Calculated properties

PBEsol run on SrHOI(010) surface (space group No. 62), film thickness 4.2 Å finished: γ_surf = 0.31 J/m^2
PBEsol run on LaPdSn2(100) surface (space group No. 63), film thickness 9.0 Å finished: γ_surf = 1.04 J/m^2
r2SCAN run on Be2HgZn3S6 (space group C2), (100) surface, 5.6 Å film finished: γ_surf = 0.59 J/m^2
HISS+SOC run on trilithium tantalate(010) surface (space group No. 12), film thickness 4.6 Å (remark: doubtful: it includes the strain energy of another functional's geometry) finished: γ_surf = 2.03 J/m^2
r2SCAN run on In2S3 (space group R-3c), (11-20) surface, 9.9 Å film finished: γ_surf = 0.57 J/m^2
HSE06 run on Ni4AgAl5(110) surface (space group No. 123), film thickness 8.1 Å (remark: doubtful: it includes the strain energy of another functional's geometry) finished: γ_surf = 1.56 J/m^2
HSE06 run on TiPdNiAu(100) surface (space group No. 119), film thickness 7.7 Å (remark: doubtful: it includes the strain energy of another functional's geometry) finished: γ_surf = 2.01 J/m^2
WC run on Mg8Ga (space group I4/mmm), (001) surface, 4.4 Å film (remark: doubtful: it includes the strain energy of another functional's geometry) finished: γ_surf = 0.85 J/m^2
PET-MAD-S 1.6 (machine-learned potential) run on Tl3OAt(11-20) surface (space group No. 194), film thickness 10.8 Å finished: γ_surf = 0.13 J/m^2
LDA run on Bi4S5Se(010) surface (space group No. 12), film thickness 6.1 Å (remark: doubtful: it includes the strain energy of another functional's geometry) finished: γ_surf = 0.45 J/m^2
r2SCAN run on WMoSi2 (space group P4mm), (110) surface, 8.9 Å film finished: γ_surf = 2.33 J/m^2
PBEsol run on PtCuGa4(101) surface (space group No. 123), film thickness 13.5 Å finished: γ_surf = 1.05 J/m^2
r2SCAN run on In2AlNAs2(100) surface (space group No. 119), film thickness 4.0 Å finished: γ_surf = 0.58 J/m^2
PBEsol run on Au2ZnAl2 (space group Pmmn), (010) surface, 4.3 Å film finished: γ_surf = 1.04 J/m^2
r2SCAN run on Sc2Hf3N4(10-10) surface (space group No. 164), film thickness 11.0 Å finished: γ_surf = 2.80 J/m^2
r2SCAN run on BaNi3(11-20) surface (space group No. 166), film thickness 10.2 Å (remark: doubtful: the cells may be in different spin or electronic states, so their differences needn't come from the stated change) finished: γ_surf = 1.24 J/m^2
PET-MAD-S 1.6+D3(BJ) (machine-learned potential) run on AuGaS2(010) surface (space group No. 9), film thickness 4.2 Å finished: γ_surf = 0.15 J/m^2
HISS run on Ir2ZnGa (space group P4/mmm), (110) surface, 6.4 Å film (remark: doubtful: it includes the strain energy of another functional's geometry) finished: γ_surf = 2.21 J/m^2
r2SCAN run on Pt3AuZn4(110) surface (space group No. 123), film thickness 10.1 Å finished: γ_surf = 1.58 J/m^2
PET-OMat-S (machine-learned potential) run on Pd2NiTe2(010) surface (space group No. 72), film thickness 11.3 Å finished: γ_surf = 0.20 J/m^2
PET-OMat-S+D3(BJ) (machine-learned potential) run on HfWS4 (space group P21), (001) surface, 11.7 Å film finished: γ_surf = 1.10 J/m^2
rev-vdW-DF2 run on Ba3Ga2(110) surface (space group No. 15), film thickness 6.1 Å (remark: doubtful: it includes the strain energy of another functional's geometry) finished: γ_surf = 0.39 J/m^2
PBEsol run on IrN2 (space group P21/c), (001) surface, 9.3 Å film (remark: doubtful) finished: γ_surf = 0.53 J/m^2
vdW-DF3-opt1 run on MoIr3Al2 (space group P4/mmm), (110) surface, 6.1 Å film (remark: doubtful: it includes the strain energy of another functional's geometry) finished: γ_surf = 2.75 J/m^2
BLYP run on MnFe2Ni3(110) surface (space group No. 38), film thickness 6.1 Å (remark: doubtful: it includes the strain energy of another functional's geometry) finished: γ_surf = 1.94 J/m^2
r2SCAN run on La2Ni2In(100) surface (space group No. 127), film thickness 11.3 Å finished: γ_surf = 1.13 J/m^2
OFR2 run on WTiO4(110) surface (space group No. 109), film thickness 11.9 Å (remark: doubtful: it includes the strain energy of another functional's geometry) finished: γ_surf = 1.14 J/m^2
HSE06 run on Ti2CrZn(110) surface (space group No. 123), film thickness 10.8 Å (remark: doubtful: it includes the strain energy of another functional's geometry) finished: γ_surf = 2.39 J/m^2
r2SCAN run on magnesium selenite(100) surface (space group No. 62), film thickness 11.8 Å finished: γ_surf = 0.69 J/m^2
vdW-DF2 run on Y3NiIn3Sn2(10-10) surface (space group No. 189), film thickness 19.5 Å (remark: doubtful: it includes the strain energy of another functional's geometry) finished: γ_surf = 0.52 J/m^2
PBEsol run on CaAlSi(100) surface (space group No. 109), film thickness 4.2 Å finished: γ_surf = 0.97 J/m^2
r2SCAN+SOC run on Sc4InBiN2(11-20) surface (space group No. 187), film thickness 8.2 Å (remark: doubtful: it includes the strain energy of another functional's geometry) finished: γ_surf = 1.22 J/m^2